Computed values

| formula | space group | case | theory | remark | result |
|---|---|---|---|---|---|
| Fe₂NiPt | I4/mmm, #139 | neutral iron vacancy, simulation box of 32 atoms | HSE | - | DOS within ~0.4 eV of EF 0.335 states/eV per atom; spin polarisation near the Fermi level -46.88 %; largest local magnetic moment (spin contribution) 3.513 Bohr magnetons |
| In3AlAsSb3 | P3m1 | Cd substituting for Al, 1 in 4 | GGA-PBEsol | - | DOS within ~0.4 eV of EF 0.172 states/eV per atom |
| TiAlN | I-4m2 | Zr substituting for Ti, 1 in 10 | r²SCAN | - | DOS within ~0.4 eV of EF 0.479 states/eV per atom |
| moncheite (PtTe₂) | - | - | MS-PBEl | - | DOS within ~0.4 eV of EF 0.379 states/eV per atom |
| Ca3Pt4Si2 | C2/m | As substituting for Si, 1 in 6 | GGA-PBEsol | - | DOS within ~0.4 eV of EF 0.466 states/eV per atom |
| NbP₈V | C2, #5 | - | GGA-PBEsol | - | DOS within ~0.4 eV of EF 0.426 states/eV per atom; alloy formation enthalpy from the C2/c parent compounds VP₄ and NbP₄ 14.79 meV atom⁻¹ |
| AlCu₄Zr | F-43m, #216 | cadmium substitutional on aluminum, doped with 25% cadmium | r²SCAN | - | DOS within ~0.4 eV of EF 0.443 states/eV per atom |
| B₂BaPt₈Sr | P6/mmm, #191 | carbon substitutional on boron, substitution level 1/6 | GGA-PBEsol | - | DOS within ~0.4 eV of EF 0.490 states/eV per atom |
| In₃Rh₂Ti₃ | P-62m, #189 | neutral indium-on-titanium antisite, simulation box of 24 atoms | HSE | - | DOS within ~0.4 eV of EF 0.378 states/eV per atom |
| Mg6IrPd2 | P-3m1 | neutral Pd vacancy, 36-atom cell | MS0 | - | DOS within ~0.4 eV of EF 0.350 states/eV per atom |
| GeRu₁₀Si | C2/m, #12 | - | LAK | - | DOS within ~0.4 eV of EF 1.003 states/eV per atom |
| Al₂CuPd | Fm-3m, #225 | - | WC | - | DOS within ~0.4 eV of EF 0.202 states/eV per atom |
| NbRu2Al | Fm-3m | Bi substituting for Nb, 1 in 8 | r²SCAN | - | DOS within ~0.4 eV of EF 0.066 states/eV per atom |
| MgPd5 | R32 | Ag substituting for Pd (next to 2 Mg and 10 Pd), 1 in 20 | r²SCAN | - | DOS within ~0.4 eV of EF 1.109 states/eV per atom |
| La5Ir2Sb | Fmmm | Pb substituting for Sb, 1 in 4 | rev-vdW-DF2 | - | DOS within ~0.4 eV of EF 0.883 states/eV per atom |
| trigonal BaSi2 | P-3m1 | Na substituting for Ba, 16.7% Na | r²SCAN | - | DOS within ~0.4 eV of EF 0.269 states/eV per atom |
| A15 Nb₃Rh | - | lithium substitutional on niobium, substitution level 1/24 | r²SCAN | - | DOS within ~0.4 eV of EF 0.764 states/eV per atom |
| Ta2NbNi3Al6 | Cm | neutral Ni vacancy (next to 4 Al, 3 Ni and 4 Ta), 36-atom cell | GGA-PBEsol | - | DOS within ~0.4 eV of EF 0.668 states/eV per atom |
| CuF₆Sb | Fm-3m, #225 | neutral interstitial copper, simulation box of 32 atoms | r²SCAN | - | DOS within ~0.4 eV of EF 0.157 states/eV per atom; total spin magnetic moment of the cell 0.000 Bohr magnetons; largest local magnetic moment (spin contribution) 0.000 Bohr magnetons |
| PW | P-6m2, #187 | - | r²SCAN | - | DOS within ~0.4 eV of EF 0.382 states/eV per atom |
| HfNi₂Si₂ | I4/mmm, #139 | tin substitutional on silicon, substitution level 1/10 | BEEF-vdW | - | DOS within ~0.4 eV of EF 0.561 states/eV per atom |
| Ga₂La₆NO | Fm-3m, #225 | neutral interstitial lanthanum, simulation box of 30 atoms | HSE | - | DOS within ~0.4 eV of EF 0.537 states/eV per atom |
| Ca₃Sr₇ | C2/m, #12 | - | r2SCAN+SOC | - | DOS within ~0.4 eV of EF 1.165 states/eV per atom |
| CHfSZr | P-6m2, #187 | phosphorus substitutional on sulfur (next to 6 Hf), substitution level 1/8 | r2SCAN+D3(BJ) | - | DOS within ~0.4 eV of EF 0.191 states/eV per atom |
| Mg3Y3IrAgCu | P3 | - | OFR2 | - | DOS within ~0.4 eV of EF 0.758 states/eV per atom |
| Hf5Ge3 | P63/mcm | Mo substituting for Ge, 1 in 12 | GGA-PBEsol | - | DOS within ~0.4 eV of EF 0.578 states/eV per atom |
| PdRh₂S₄ | I4₁/amd, #141 | neutral sulfur-on-rhodium antisite, simulation box of 28 atoms | HSE12s | - | DOS within ~0.4 eV of EF 0.397 states/eV per atom |
| Ru₃ScSn₂ | P-3m1, #164 | neutral tin vacancy (site 2 of 3), simulation box of 36 atoms | HSEsol | doubtful | DOS within ~0.4 eV of EF 0.412 states/eV per atom |
| BaW4O12 | Im-3m | - | HSE | doubtful: the k-mesh, or the interpolation on it, may be too coarse | DOS within ~0.4 eV of EF 0.140 states/eV per atom |
| Mo₂Se₄Te₄TiW | Cm, #8 | - | vdW-DF | - | DOS within ~0.4 eV of EF 0.392 states/eV per atom |
| AgGa₄La₂Zn₃ | P-4m2, #115 | - | r2SCAN+SOC | - | DOS within ~0.4 eV of EF 0.342 states/eV per atom |
| S₄TaW | R3m, #160 | arsenic substitutional on sulfur (site 4 of 4), substitution level 1/16 | mBEEF | - | DOS within ~0.4 eV of EF 0.335 states/eV per atom |